First-principles data

Formula	Space group	Case	Theory	Remark	Zr 3d core-level shift relative to the perfect crystal [eV]
monoclinic ZrO2	P21/c	Sc on Zr's site, charge -1, atom: Zr with 7 O at 2.01 to 2.30 Å, 3.9 Å from the defect	HSE06 ΔSCF on r2SCAN geometries	such values missed their lab check, which had only other elements	-0.26